First-principles data

monoclinic hafnium oxide, La<sub>Hf</sub>–W<sub>Hf</sub>, charge 0, spin 1/2, about C1 symmetry, nucleus: W with 7 O at 1.92 to 2.23 Å, part of the defect and with the most spin by PBEsol on HSE06 geometries (remark: transition-metal guests' couplings missed their lab check; the orbital term is left out, and may be large; the isotropic part lacks core polarization) -> axial hyperfine parameter b for ¹⁸³W (with A∥ = a + 2b) 31.8 MHz
clean (10-10) surface of wurtzite ZnO, surface Zn atom (bonded to 3 O, and to N of the adsorbate; 0.1 Å above the adsorbate-free surface's top heavy atom; one of 2 alike) beside the adsorbed product of the step Sn(NMe2)4 → Sn(NMe2)3* + NMe2*, coverage 0.75 per nm² by r2SCAN+rVV10 (remark: the product may have lower forms) -> min. Zn-O bond distance 1.94 angstrom, d<sub>max</sub>(Zn–O) 2.02 angstrom, bond length between surface Zn and adsorbate N 2.06 angstrom
amorphous In-Ga-Zn oxide (In:Ga:Zn = 1:1:4), O atom (bonded to 1 Ga and 3 Zn; 3.27 Å from the defect) at an O vacancy holding one H (charge -1; as H on metal; the missing O was bonded to 1 Ga and 2 Zn; nearest metals Ga at 1.6 Å, Zn at 1.7 Å, Zn at 2.3 Å, Zn at 3.1 Å and Zn at 3.2 Å) by HSE06 on r2SCAN geometries (remark: such values missed their lab check; a learned potential made the glass; metals trap two of the electrons, and in HSE06 such forms are almost never as stable as charge +1) -> electric quadrupole coupling constant C_Q of the O-17 nucleus -3.32 MHz
a-HfO<sub>2</sub>/a-In<sub>2</sub>O<sub>3</sub> stack, O atom (bonded to 1 H at 0.97 Å and 2 In at 2.08 to 2.19 Å; bonded to the added H; 3.2 Å into the amorphous In2O3 from the interface) at an In vacancy with added 3 H (charge +2; 3.5 Å into the amorphous In2O3 from the interface) in a stack by HSE06 hybrid DFT (remark: one small model of the interface; includes a wider rearrangement of the stack) -> oxygen partial atomic charge (IAO scheme, ground state) -0.79 e
GaAs (F-43m) with Pb on 3.12% of the Ga sites (6.9×10²⁰ cm⁻³), periodic array of neutral dopants, at the undoped r2SCAN lattice, no spin-orbit coupling by LAK on r2SCAN geometries (remark: not checked against measurements; a negative gap means that bands overlap; its carriers are neither clearly free nor bound) -> calculated doped-supercell band gap (filled to empty bands, sampled k-points) -0.183 eV
RhSi (Pnma), Nb on Si's site, rich limits set by the pure elements or spontaneous vacancies, ignoring other compounds by r2SCAN meta-GGA (remark: not checked against measurements) -> defect formation energy of dissolved Nb, Rh-rich chemical potentials, bulk Nb reference 0.65 eV, defect formation energy of dissolved Nb, Si-rich chemical potentials, bulk Nb reference 2.35 eV
the reaction Ni(iPr-dad)2(g) + 3/4 [AlH(CH3)2]2(g) → NiAl(s) + 1/2 Al(CH3)3(g) + 4 CH3CH(CH3)NCH2(g) + 1/2 CH3CCH(g), iPr-dad: 1,4-diisopropyl-1,4-diazabutadiene by optB88-vdW//rev-vdW-DF2 (remark: this method missed its lab check, putting depositions too far uphill) -> electronic contribution to the reaction energy 1.81 eV, reaction Gibbs energy at 200 °C with all gaseous species at partial pressures of 1 bar -1.11 eV, reaction Gibbs energy at 300 °C with all gaseous species at partial pressures of 1 bar -1.69 eV, reaction Gibbs energy at 400 °C with all gaseous species at partial pressures of 1 bar -2.26 eV
near-interface Si dangling bond backed by three Si, Al<sub>2</sub>O<sub>3</sub> on Si(001), 0.5 Å into the Si from interface 2, the lower (001) face of Si against Al2O3, total charge 0, reaction: among the atoms of Si-Cl + H2O, a step that breaks Si-Cl, Al-O and O-H and forms Si-O, Al-Cl and O-H by RPBE (remark: one path at one site in one model; a more direct path may be much lower; not checked against measurements) -> ΔE‡ (forward) 0.48 eV
adsorbed tantalum cluster of 6 atoms on clean RuAl(110), unreacted with the surface by RPBE (remark: the same calculation in r2SCAN+rVV10 missed its lab check) -> energy of the heaped or upright form relative to the flat-lying form 0.27 eV
reaction SiHCl3* → SiHCl2* + Cl* on Si-terminated C54-TiSi2(111) precovered with 3.9 (Cp) per nm², 1.82 nm² cell by harmonic transition-state theory on r2SCAN+rVV10//rev-vdW-DF2 (remark: the same calculation in rev-vdW-DF2 missed its lab check on clean surfaces' barriers; the layer has a lower arrangement that the search missed) -> log10 of the forward rate constant in s⁻¹ at 200 °C -8.7, log10 of the forward rate constant in s⁻¹ at 300 °C -5.1, log10 of the forward rate constant in s⁻¹ at 400 °C -2.6, common logarithm of the reaction probability per surface collision from the gas phase at 300 °C, layer blocking not included -17.9
adsorbate-free β-Si<sub>3</sub>N<sub>4</sub>(0001), O atom (bonded to C, and to Si of the surface; one of 2 alike) of intact adsorbed CO2, coverage 0.67 per nm² by HSE06 ΔSCF on r2SCAN+rVV10 geometries (remark: its lab check passed, but had no case like this; the surface is metastable, as it has a lower form) -> BE(O 1s) relative to E<sub>vac</sub> of the surface prior to adsorption (single-line experimental calibration) 539.07 eV
indium phosphide, Cu<sub>In</sub>, net spin 1 μB at charge -1 and 0 μB at charge -2 by HSE06 hybrid DFT -> generalized coordinate change ΔQ, charge states -1/-2 2.22 amu^½ Å, largest single-atom relaxation between charge states -1 and -2 0.07 angstrom
H<sub>3</sub>PO<sub>4</sub>-assisted hydrolysis of the Si–O bond in the SiO<sub>2</sub> cluster model SiF<sub>3</sub>-OSi(OSiH<sub>3</sub>)<sub>3</sub> in aqueous solution, 3 further explicit waters, etchant at 1 mol/L, associative path by LC-ωPBE-D3(BJ)/SMD//B3LYP-D4 (remark: this method missed its lab check; a structure keeps a stray imaginary mode) -> Int3 adduct free energy vs. free reactants (25 °C) 24.1 kJ mol⁻¹
amorphous gallium-zinc oxide (2:1 Ga:Zn), Ga atom (neighbours O at 1.88, 1.90, 1.97 and 2.01 Å; H at 1.65 Å; nearest metal Ga at 2.94 Å; 1.65 Å from the defect) at an O vacancy holding one H (charge +1; as H on metal; the missing O was bonded to 2 Ga and 1 Zn; nearest metals Zn at 1.7 Å, Ga at 1.8 Å, Ga at 3.1 Å, Ga at 3.3 Å and Ga at 3.3 Å) by r2SCAN meta-GGA (remark: such values missed their lab check; a learned potential made the glass) -> NQCC C_Q for Ga-71 -10.2 MHz, quadrupole asymmetry parameter η 0.58
gas-phase ligand-exchange reaction RuCl₄ + Zn(C₂H₅)₂ → Ru(C₂H₅)Cl₃ + Zn(C₂H₅)Cl by ωB97M-V//ωB97X-D3(BJ) (remark: not checked against measurements; a ground state's spin is unsure) -> Δ<sub>r</sub>H(298 K) -152.4 kJ mol⁻¹, ΔG of reaction at 100 °C and 1 bar -155.5 kJ mol⁻¹, ΔG of reaction at 200 °C and 1 bar -156.7 kJ mol⁻¹, ΔG of reaction at 300 °C and 1 bar -157.9 kJ mol⁻¹, ΔG of reaction at 400 °C and 1 bar -159.2 kJ mol⁻¹
single Pd adatom at a close-packed step of Mo(110) by transition-state theory on PBEsol with r2SCAN+rVV10's prefactor (remark: the same calculation in r2SCAN+rVV10 missed its lab check on barriers) -> periphery-diffusion hopping rate per path along the foot of the step at 25 °C 3.1e+06 s⁻¹, periphery-diffusion hopping rate per path along the foot of the step at 100 °C 4.5e+07 s⁻¹, periphery-diffusion hopping rate per path along the foot of the step at 250 °C 9.4e+08 s⁻¹, periphery-diffusion hopping rate per path along the foot of the step at 400 °C 5.1e+09 s⁻¹
c-SrTiO<sub>3</sub>:Y (Pm-3m) with Y_Sr on 6.25% of Sr sites, 1.0×10²¹ cm⁻³, periodic array of neutral dopants, at the undoped r2SCAN lattice, no spin-orbit coupling by LAK on r2SCAN geometries (remark: the same calculation in HSE06 missed its lab check; forms that distort the whole host were lower) -> calculated energy gap change of the dopant-free host with an equal number of excess electrons in a homogeneous neutralizing background 0.090 eV, m*<sub>opt</sub> (undoped host + jellium, same electron concentration) 0.772 m_e, unscreened plasma energy ħω_p of the undoped host at the same electron density in jellium 1.37 eV
sapphire (alumina), Au<sub>Al</sub>, charge 0, spin 1, about C3 symmetry, nucleus: Al with 6 O at 1.86 to 2.00 Å, 2.74 Å from the atom with the most spin by r2SCAN on HSE06 geometries (remark: the isotropic part lacks core polarization) -> ²⁷Al isotropic hyperfine coupling constant -4.56 MHz, b(²⁷Al) = (A<sub>∥</sub> − A<sub>iso</sub>)/2 0.49 MHz
SrZrO<sub>3</sub> in the perovskite structure with 1 Zn and 2 La substituting for Zr and Sr, respectively, per 8 f.u., lowest arrangement found, stress-free, space group P1, pseudocubic axes a ≤ b ≤ c, single domain at 0 K and fixed strain by DFT-LDA (remark: the same calculation in r2SCAN+rVV10 missed its lab check; the cell is polar, so this may be a frozen ferroelectric's response) -> smallest eigenvalue of the static dielectric tensor 30.0, intermediate principal static relative permittivity 30.5, largest eigenvalue of the static dielectric tensor 34.3
reconstructed F-terminated amorphous SiO<sub>2</sub>, one impact of a neutral 50 eV Ar atom, incident at 30° from the normal, on a line that passes 1.22 Å from F at the top and 0.88 Å from O 3.1 Å below the top, slab at 0 K by r2SCAN molecular dynamics (remark: not checked against measurements; one trajectory, not a mean; a learned potential made the glass) -> kinetic energy of the scattered Ar 4.41 eV, fraction of incident energy retained by the reflected Ar 8.8 %, θ<sub>out</sub> of reflected Ar w.r.t. the surface normal 11 deg, scattering angle θ of reflected argon (from the direction of incidence) 159 deg
amorphous multicomponent oxide with In, Ga and Zn cations in a mole ratio of 2:1:1, In atom (neighbours O at 2.11, 2.18, 2.20, 2.21, 2.25 and 2.64 Å; nearest metal Zn at 3.24 Å; 3.97 Å from the defect) at an O vacancy with one H 2.3 Å away (charge 0; as H on metal; the missing O was bonded to 4 In; the metals nearest to the vacant site are In at 1.9 Å, In at 2.3 Å, In at 2.6 Å, In at 2.8 Å and In at 3.5 Å) by r2SCAN meta-GGA (remark: a learned potential made the glass; this form is never the stable one in HSE06) -> integrated s spin density within the atom's PAW sphere 0.002 electrons, p-projected spin density integrated over the atomic PAW sphere 0.001 electrons, on-site d spin population (PAW sphere) 0.000 electrons
interstitial Na in amorphous TaN, relaxed from the largest voids, mean over sites by r2SCAN meta-GGA (remark: this method missed its lab check; a learned potential made the glass; an estimate, as the glass settled further at some sites; single hops understate the barrier to diffusion) -> insertion energy at the transition state of the easiest hop, with respect to bulk Na 2.75 eV
1L-In<sub>2</sub>S<sub>3</sub> (α-In<sub>2</sub>Se<sub>3</sub> type), at -2% biaxial strain, in a form with sixfold metals and the middle anion off-centre, on the polar form's lattice by DFT-LDA (remark: not checked against measurements) -> total energy referenced to the polar state -105.86 meV per 5-atom cell
pristine Rh(111), surface Rh atom (bonded to 9 Rh, and to W of the adsorbate; 0.1 Å above the adsorbate-free surface's top heavy atom; one of 2 alike) beside the adsorbed product of the step WCl4* → WCl3* + Cl* (earlier: WCl5 dissociates at its bond to Cl), coverage 1.01 per nm² by RPBE ΔSCF on r2SCAN+rVV10 geometries (remark: its lab check passed, but had no case like this; the product may have lower forms) -> Rh 3d5/2 BE (vs. E<sub>F</sub>, one-point calibration to experiment) 307.21 eV, Rh 3d5/2 relative binding energy (substrate line set to zero) -0.01 eV